{"compound": "Al5 As6 Ga2 In1 P2", "space_group": "Pm", "method": "GGA-PBEsol", "mass density [g/cc]": 4.101, "mean nearest-neighbour distance [Å]": 2.426, "lattice parameter a [Å]": 5.662, "lattice parameter b [Å]": 4.011, "unit-cell edge length c [Å]": 16.06, "interaxial angle β in the conventional cell [deg]": 90.08}
{"compound": "Hg4 S2 Se1 Te1", "space_group": "Pm", "method": "GGA-PBEsol", "mass density [g/cc]": 7.817, "mean nearest-neighbour distance [Å]": 2.590, "lattice parameter a [Å]": 7.059, "lattice parameter b [Å]": 4.313, "unit-cell edge length c [Å]": 7.488, "interaxial angle β in the conventional cell [deg]": 90.13}